Computed values

Task: estimate the r2SCAN meta-GGA result for Ag2HgGeS3Te (Cm) (+1.5% biaxial strain in the (001) plane).
Answer: strain energy E_s 1.547 meV per atom and ⟨σ_∥⟩ (tension positive) 0.650 GPa

Q: What does r2SCAN meta-GGA give for monoclinic hafnium oxide (P2₁/c) (+3% strain along the [001] axis, no transverse cell relaxation)?
A: The strain energy E_s is 9.402 meV per atom and the uniaxial normal stress (compression negative) is 9.480 GPa.

Q: What does PET-MAD-S 1.6 (machine-learned potential) give for ScAl3N4 (R3m) (+1.5% biaxial strain in the (0001) plane)?
A: The strain energy E_s is 6.488 meV per atom and the ⟨σ_∥⟩ (tension positive) is 5.968 GPa.

Q: What does r2SCAN-L give for tetragonal rutile tin dioxide (-2.4% (100) biaxial strain)?
A: The strain energy E_s is 11.69 meV per atom and the ⟨σ_∥⟩ (tension positive) is -6.310 GPa.

Q: What does GGA-PBEsol give for KGaSe2 (C2/c) (+2.4% biaxial strain in the (001) plane)?
A: The strain energy E_s is 2.504 meV per atom and the ⟨σ_∥⟩ (tension positive) is 0.537 GPa.

Task: estimate the GGA-PBEsol result for ordered AlP₀.₆Sb₀.₄ (R3m) (-4.5% equibiaxial strain in (101̄0), other strain components zero).
Answer: strain energy E_s 52.52 meV per atom and ⟨σ_∥⟩ (tension positive) -8.240 GPa

Q: What does GGA-PBEsol give for BiSb₃O₈ (C2) (+2% (001) biaxial strain)?
A: The strain energy E_s is 7.039 meV per atom and the ⟨σ_∥⟩ (tension positive) is 4.258 GPa.

Task: estimate the DFT-LDA result for CsO (Cmce) (+0.75% uniaxial strain along [010]).
Answer: strain energy E_s 0.102 meV per atom and uniaxial normal stress (compression negative) 0.259 GPa

Task: estimate the PET-MAD-S 1.6 (machine-learned potential) result for TiCoSi (P-62m) (-1.2% uniaxial strain along [11-20]).
Answer: strain energy E_s 1.361 meV per atom and uniaxial normal stress (compression negative) -2.781 GPa

Task: estimate the GGA-PBEsol result for BeZn₄SeTe₄ (Imm2) (+1.5% equibiaxial strain in (100), other strain components zero).
Answer: strain energy E_s 4.538 meV per atom and ⟨σ_∥⟩ (tension positive) 1.837 GPa

Q: What does AM05 give for RhGaS (Pmn2₁) (+2% strain along the [010] axis, no transverse cell relaxation)?
A: The strain energy E_s is 4.661 meV per atom and the uniaxial normal stress (compression negative) is 4.534 GPa.

Task: estimate the DFT-LDA result for Al₂GeS (I4̄2d) (-1.5% equibiaxial strain in (110), other strain components zero).
Answer: strain energy E_s 5.153 meV per atom and ⟨σ_∥⟩ (tension positive) -2.678 GPa

Q: What does PET-OMAD-S (machine-learned potential) give for Y₆InBiO₂ (Fm3̄m) (+1% strain applied along the [110] axis)?
A: The strain energy E_s is 0.783 meV per atom and the uniaxial normal stress (compression negative) is 1.129 GPa.

Task: estimate the r2SCAN meta-GGA result for scheelite-type YVO4 (I41/a) (+1% uniaxial strain along [001]).
Answer: strain energy E_s 0.614 meV per atom and uniaxial normal stress (compression negative) 1.650 GPa

Q: What does r2SCAN meta-GGA give for CaLa₂Ga₃ (P4/mmm) (+2.4% strain applied along the [001] axis) (remark: doubtful)?
A: The strain energy E_s is 2.080 meV per atom.

Task: estimate the LDA+U result for zinc-blende ZnS (F-43m) (+1% biaxial strain in the (110) plane).
Answer: strain energy E_s 1.610 meV per atom and ⟨σ_∥⟩ (tension positive) 1.636 GPa

Task: estimate the GGA-PBEsol result for ordered AlSb₀.₆As₀.₄ (Cm) (+2.25% equibiaxial strain in (001), other strain components zero).
Answer: strain energy E_s 11.17 meV per atom and ⟨σ_∥⟩ (tension positive) 2.864 GPa

Task: estimate the mBEEF result for tetragonal lead titanate (+2% strain applied along the [100] axis).
Answer: strain energy E_s 2.102 meV per atom and uniaxial normal stress (compression negative) 2.534 GPa

Task: estimate the GGA-PBEsol result for KN3 (R-3m) (+6.75% shear strain between [1-100] and [11-20]).
Answer: strain energy E_s 1.707 meV per atom and shear stress σ_s 0.402 GPa

Task: estimate the r2SCAN meta-GGA result for In3Ga2P4Sb (Cm) (+1.5% shear strain between [100] and [010]).
Answer: strain energy E_s 0.520 meV per atom and shear stress σ_s 0.443 GPa

Q: What does GFN1-xTB (tight binding) give for In2PAs (P3m1) (-2.4% biaxial strain in the (0001) plane)?
A: The strain energy E_s is 10.65 meV per atom and the ⟨σ_∥⟩ (tension positive) is -2.617 GPa.

Q: What does r2SCAN meta-GGA give for InGa5B2Sb8 (R3m) (-2% uniaxial strain along [11-20])?
A: The strain energy E_s is 3.182 meV per atom and the uniaxial normal stress (compression negative) is -1.920 GPa.

Q: What does CHGNet 0.3.0+D3(BJ) (machine-learned potential) give for In₃Ga₃Sb₂P₄ (Cm) (-1.6% (001) biaxial strain)?
A: The strain energy E_s is 1.548 meV per atom and the ⟨σ_∥⟩ (tension positive) is -0.623 GPa.

Task: estimate the GGA-PBEsol result for ordered ZnS₀.₈Te₀.₂ (P3m1) (-3% strain applied along the [11̄00] axis).
Answer: strain energy E_s 5.049 meV per atom and uniaxial normal stress (compression negative) -2.503 GPa

Q: What does GGA-PBEsol give for Fr2AgAsCl6 (Fm-3m) (+1.2% biaxial strain in the (001) plane)?
A: The strain energy E_s is 1.145 meV per atom and the ⟨σ_∥⟩ (tension positive) is 0.525 GPa.

Task: estimate the SevenNet-0 (machine-learned potential) result for Li2CdI4 (P-42m) (+2.4% biaxial strain in the (001) plane, other dimensions held).
Answer: strain energy E_s 2.200 meV per atom and ⟨σ_∥⟩ (tension positive) 0.376 GPa

Q: What does GGA-PBEsol give for ordered Ga₀.₂Al₀.₈N (Imm2) (+1% strain along the [100] axis, no transverse cell relaxation)?
A: The strain energy E_s is 1.235 meV per atom and the uniaxial normal stress (compression negative) is 3.861 GPa.

Q: What does r2SCAN meta-GGA give for InAl₂NAs₂ (Imm2) (-0.75% (100) biaxial strain)?
A: The strain energy E_s is 1.330 meV per atom and the ⟨σ_∥⟩ (tension positive) is -1.452 GPa.

Task: estimate the GGA-PBEsol result for SrZn₂O₃ (Immm) (-4.5% (001) biaxial strain).
Answer: strain energy E_s 33.63 meV per atom and ⟨σ_∥⟩ (tension positive) -9.657 GPa

Task: estimate the MS1 result for Ca2PF (Pmmn) (+2% biaxial strain in the (001) plane).
Answer: strain energy E_s 5.699 meV per atom and ⟨σ_∥⟩ (tension positive) 2.119 GPa

Q: What does DFT-LDA give for Zn3PI3 (Pm) (-1.2% uniaxial strain along [100])?
A: The strain energy E_s is 0.876 meV per atom and the uniaxial normal stress (compression negative) is -0.834 GPa.

Q: What does HSE06 hybrid DFT give for Ag8CuNi (Cmmm) (-3% biaxial strain in the (001) plane) (remark: doubtful)?
A: The strain energy E_s is 10.51 meV per atom.